First-principles data

| Formula | Case | Method | Remark | Infrared intensity per cell for polarization perpendicular to the surface [km/mol] |
|---|---|---|---|---|
| α-cristobalite SiO2(101) with 4.9 single silanols per nm² | band of the bend of OH bonded to Si (the higher in wavenumber of 2 such; one mode per cell) at the reacting site after the step O-HfI3* + NH3 → O-HfI2(NH2)* + HI (earlier: HfI4 binds at O-H and loses I as HI), 1.6 nm² cell | PBEsol | not checked against measurements; another conformer than in r2SCAN+rVV10; the product may have lower forms | 12 |